According to LDA, a neutral Se vacancy in TlBiSeTe in R3m (28-atom cell) has a mean outward shift of the defect site's first shell of neighbours of -0.143 Å and a largest shift of a host atom of 0.190 Å.

According to GGA-PBEsol, a neutral C vacancy in Si3CGe2 in P3m1 (24-atom cell) has a mean outward shift of the defect site's first shell of neighbours of -1.291 Å and a largest shift of a host atom of 1.291 Å.

According to PBE+D3(BJ), a neutral Sb vacancy in rhombohedral Sb2Se3 in R-3m (35-atom cell) has a mean outward shift of the defect site's first shell of neighbours of -0.006 Å and a largest shift of a host atom of 0.133 Å.

According to GGA-PBEsol, the neutral point defect V_O (site 1 of 6) in InGa2AlO6 in Cm, monoclinic (30-atom supercell) has a mean outward shift of the defect site's first shell of neighbours of -0.138 Å and a largest shift of a host atom of 0.423 Å.

At the GGA-PBEsol level, the neutral point defect V_In in Mn6InGaC2 in Fm-3m, cubic (40-atom supercell) shows a mean outward shift of the defect site's first shell of neighbours of -0.013 Å and a largest shift of a host atom of 0.031 Å.

At the GGA-PBEsol level, the neutral point defect V_Ni in nickel ditelluride in Pa-3, cubic (24-atom supercell) shows a mean outward shift of the defect site's first shell of neighbours of 0.009 Å and a largest shift of a host atom of 0.048 Å.

According to r²SCAN, the neutral point defect V_Cl (4-fold site) in Ba2BiSbO4Cl2 in Amm2, orthorhombic (30-atom supercell) has a mean outward shift of the defect site's first shell of neighbours of -0.005 Å and a largest shift of a host atom of 0.089 Å.

According to r²SCAN, the neutral point defect V_C (site 4 of 5) in TiSi4C5 in R3m, rhombohedral (40-atom supercell) has a mean outward shift of the defect site's first shell of neighbours of -0.081 Å and a largest shift of a host atom of 0.093 Å.